Simulation summary

scalar-relativistic MP2 predicts that an isolated pair of neutral Fe and Mo atoms (lowest electronic state found, head-on collision, by centre-of-mass energy) (remark: not checked against measurements; far from CCSD(T), as second order isn't enough) has a minimum internuclear distance at a collision energy of 1 eV of 1.851 Å.
scalar-relativistic MP2 predicts that the isolated neutral Sb–Pb diatomic system (lowest electronic state found, head-on collision, by centre-of-mass energy) (remark: not checked against measurements; lacks spin-orbit coupling, which matters here) has a minimum internuclear distance at a collision energy of 1 eV of 2.095 Å, a minimum internuclear distance at a collision energy of 3 eV of 1.989 Å, a minimum internuclear distance at a collision energy of 10 eV of 1.803 Å, a minimum internuclear distance at a collision energy of 30 eV of 1.572 Å and a minimum internuclear distance at a collision energy of 100 eV of 1.293 Å.
scalar-relativistic Hartree-Fock gives an isolated pair of neutral Al and Hg atoms (lowest electronic state found, head-on collision, by centre-of-mass energy) (remark: not checked against measurements) a minimum internuclear distance at a collision energy of 1000 eV of 0.572 Å and a minimum internuclear distance at a collision energy of 3000 eV of 0.3979 Å.
scalar-relativistic Hartree-Fock gives the isolated neutral Cr–Y diatomic system (lowest electronic state found, head-on collision, by centre-of-mass energy) (remark: not checked against measurements) a minimum internuclear distance at a collision energy of 3000 eV of 0.3989 Å.
scalar-relativistic CCSD(T) gives the isolated neutral V–Zn diatomic system (lowest electronic state found, head-on collision, by centre-of-mass energy) (remark: not checked against measurements) a minimum internuclear distance at a collision energy of 1 eV of 2.078 Å, a minimum internuclear distance at a collision energy of 3 eV of 1.847 Å, a minimum internuclear distance at a collision energy of 10 eV of 1.532 Å, a minimum internuclear distance at a collision energy of 30 eV of 1.250 Å, a minimum internuclear distance at a collision energy of 100 eV of 0.970 Å and a minimum internuclear distance at a collision energy of 300 eV of 0.732 Å.
scalar-relativistic PBE0 predicts that the isolated neutral As–I diatomic system (lowest electronic state found, head-on collision, by centre-of-mass energy) (remark: not checked against measurements) has a minimum internuclear distance at a collision energy of 1 eV of 1.965 Å, a minimum internuclear distance at a collision energy of 3 eV of 1.878 Å, a minimum internuclear distance at a collision energy of 10 eV of 1.701 Å, a minimum internuclear distance at a collision energy of 30 eV of 1.470 Å, a minimum internuclear distance at a collision energy of 100 eV of 1.171 Å and a minimum internuclear distance at a collision energy of 300 eV of 0.914 Å.
scalar-relativistic ωB97M-V predicts that the isolated neutral Ga–Ba diatomic system (lowest electronic state found, head-on collision, by centre-of-mass energy) (remark: not checked against measurements) has a minimum internuclear distance at a collision energy of 1 eV of 2.375 Å, a minimum internuclear distance at a collision energy of 3 eV of 2.121 Å, a minimum internuclear distance at a collision energy of 10 eV of 1.792 Å, a minimum internuclear distance at a collision energy of 30 eV of 1.486 Å, a minimum internuclear distance at a collision energy of 100 eV of 1.160 Å and a minimum internuclear distance at a collision energy of 300 eV of 0.900 Å.
scalar-relativistic Hartree-Fock gives the isolated neutral Cl–Nb diatomic system (lowest electronic state found, head-on collision, by centre-of-mass energy) (remark: not checked against measurements) a minimum internuclear distance at a collision energy of 1000 eV of 0.545 Å and a minimum internuclear distance at a collision energy of 3000 eV of 0.3722 Å.
scalar-relativistic PBE0 predicts that an isolated pair of neutral Rh and Cs atoms (lowest electronic state found, head-on collision, by centre-of-mass energy) (remark: not checked against measurements) has a minimum internuclear distance at a collision energy of 1000 eV of 0.721 Å and a minimum internuclear distance at a collision energy of 3000 eV of 0.521 Å.
scalar-relativistic Hartree-Fock predicts that the isolated neutral Si–Rb diatomic system (lowest electronic state found, head-on collision, by centre-of-mass energy) (remark: not checked against measurements) has a minimum internuclear distance at a collision energy of 1000 eV of 0.513 Å and a minimum internuclear distance at a collision energy of 3000 eV of 0.3352 Å.
scalar-relativistic MP2 predicts that the isolated neutral Sc–Sn diatomic system (lowest electronic state found, head-on collision, by centre-of-mass energy) (remark: not checked against measurements) has a minimum internuclear distance at a collision energy of 1 eV of 2.073 Å, a minimum internuclear distance at a collision energy of 3 eV of 1.903 Å, a minimum internuclear distance at a collision energy of 10 eV of 1.678 Å, a minimum internuclear distance at a collision energy of 30 eV of 1.424 Å, a minimum internuclear distance at a collision energy of 100 eV of 1.122 Å and a minimum internuclear distance at a collision energy of 300 eV of 0.846 Å.
scalar-relativistic PBE0 gives the isolated neutral Br–Te diatomic system (lowest electronic state found, head-on collision, by centre-of-mass energy) (remark: not checked against measurements) a minimum internuclear distance at a collision energy of 1 eV of 1.965 Å, a minimum internuclear distance at a collision energy of 3 eV of 1.883 Å, a minimum internuclear distance at a collision energy of 10 eV of 1.713 Å, a minimum internuclear distance at a collision energy of 30 eV of 1.489 Å, a minimum internuclear distance at a collision energy of 100 eV of 1.194 Å and a minimum internuclear distance at a collision energy of 300 eV of 0.929 Å.
scalar-relativistic PBE0 predicts that an isolated pair of neutral Ru and Xe atoms (lowest electronic state found, head-on collision, by centre-of-mass energy) (remark: not checked against measurements) has a minimum internuclear distance at a collision energy of 1000 eV of 0.717 Å and a minimum internuclear distance at a collision energy of 3000 eV of 0.517 Å.
scalar-relativistic ωB97M-V gives the isolated neutral Mg–Ru diatomic system (lowest electronic state found, head-on collision, by centre-of-mass energy) (remark: not checked against measurements) a minimum internuclear distance at a collision energy of 1 eV of 1.910 Å, a minimum internuclear distance at a collision energy of 3 eV of 1.754 Å, a minimum internuclear distance at a collision energy of 10 eV of 1.505 Å, a minimum internuclear distance at a collision energy of 30 eV of 1.249 Å, a minimum internuclear distance at a collision energy of 100 eV of 0.979 Å and a minimum internuclear distance at a collision energy of 300 eV of 0.731 Å.
scalar-relativistic Hartree-Fock predicts that the isolated neutral Sc–I diatomic system (lowest electronic state found, head-on collision, by centre-of-mass energy) (remark: not checked against measurements) has a minimum internuclear distance at a collision energy of 1 eV of 2.114 Å, a minimum internuclear distance at a collision energy of 3 eV of 2.006 Å, a minimum internuclear distance at a collision energy of 10 eV of 1.792 Å, a minimum internuclear distance at a collision energy of 30 eV of 1.514 Å, a minimum internuclear distance at a collision energy of 100 eV of 1.172 Å and a minimum internuclear distance at a collision energy of 300 eV of 0.878 Å.
scalar-relativistic Hartree-Fock gives the isolated neutral Ca–Pt diatomic system (lowest electronic state found, head-on collision, by centre-of-mass energy) (remark: not checked against measurements; lacks spin-orbit coupling, which matters here) a minimum internuclear distance at a collision energy of 3 eV of 1.838 Å, a minimum internuclear distance at a collision energy of 10 eV of 1.594 Å, a minimum internuclear distance at a collision energy of 30 eV of 1.356 Å and a minimum internuclear distance at a collision energy of 100 eV of 1.088 Å.
scalar-relativistic LDA gives the isolated neutral O–I diatomic system (lowest electronic state found, head-on collision, by centre-of-mass energy) (remark: not checked against measurements) a minimum internuclear distance at a collision energy of 1 eV of 1.450 Å, a minimum internuclear distance at a collision energy of 3 eV of 1.403 Å, a minimum internuclear distance at a collision energy of 10 eV of 1.296 Å, a minimum internuclear distance at a collision energy of 30 eV of 1.142 Å, a minimum internuclear distance at a collision energy of 100 eV of 0.925 Å and a minimum internuclear distance at a collision energy of 300 eV of 0.691 Å.
scalar-relativistic LDA gives the isolated neutral S–Sr diatomic system (lowest electronic state found, head-on collision, by centre-of-mass energy) (remark: not checked against measurements) a minimum internuclear distance at a collision energy of 1000 eV of 0.528 Å and a minimum internuclear distance at a collision energy of 3000 eV of 0.3531 Å.
scalar-relativistic ωB97M-V gives an isolated pair of neutral Cl and Hf atoms (lowest electronic state found, head-on collision, by centre-of-mass energy) (remark: not checked against measurements) a minimum internuclear distance at a collision energy of 300 eV of 0.820 Å, a minimum internuclear distance at a collision energy of 1000 eV of 0.583 Å and a minimum internuclear distance at a collision energy of 3000 eV of 0.4138 Å.
scalar-relativistic MP2 gives an isolated Ti⁰–Ti⁰ atom pair (lowest electronic state found, head-on collision, by centre-of-mass energy) (remark: not checked against measurements; far from CCSD(T), as second order isn't enough) a minimum internuclear distance at a collision energy of 10 eV of 1.296 Å and a minimum internuclear distance at a collision energy of 30 eV of 1.135 Å.
scalar-relativistic MP2 predicts that an isolated pair of neutral V and Cd atoms (lowest electronic state found, head-on collision, by centre-of-mass energy) (remark: not checked against measurements) has a minimum internuclear distance at a collision energy of 1000 eV of 0.604 Å and a minimum internuclear distance at a collision energy of 3000 eV of 0.4199 Å.
scalar-relativistic r2SCAN predicts that the isolated neutral Br–Re diatomic system (lowest electronic state found, head-on collision, by centre-of-mass energy) (remark: not checked against measurements) has a minimum internuclear distance at a collision energy of 300 eV of 0.923 Å, a minimum internuclear distance at a collision energy of 1000 eV of 0.682 Å and a minimum internuclear distance at a collision energy of 3000 eV of 0.505 Å.
scalar-relativistic PBE0 gives an isolated pair of neutral Y and In atoms (lowest electronic state found, head-on collision, by centre-of-mass energy) (remark: not checked against measurements) a minimum internuclear distance at a collision energy of 1000 eV of 0.692 Å and a minimum internuclear distance at a collision energy of 3000 eV of 0.487 Å.
scalar-relativistic MP2 predicts that an isolated pair of neutral Ba and Lu atoms (lowest electronic state found, head-on collision, by centre-of-mass energy) (remark: not checked against measurements) has a minimum internuclear distance at a collision energy of 3 eV of 2.225 Å, a minimum internuclear distance at a collision energy of 30 eV of 1.587 Å, a minimum internuclear distance at a collision energy of 100 eV of 1.269 Å, a minimum internuclear distance at a collision energy of 300 eV of 1.001 Å and a minimum internuclear distance at a collision energy of 1000 eV of 0.746 Å.